Simulation summary

1. I-doped wurtzite CdS (P6₃mc) with I on 1.39% of the S sites (2.8×10²⁰ cm⁻³), periodic array of neutral dopants, at the undoped r2SCAN+rVV10 lattice, no spin-orbit coupling: TASK on r²SCAN geometries (remark: the same calculation in HSE06 missed its lab check) Fermi level above the valence band edge 3.332 eV, rise of the absorption edge 0.639 eV, optical effective mass of the electrons 0.332 m_e, unscreened plasma energy 1.07 eV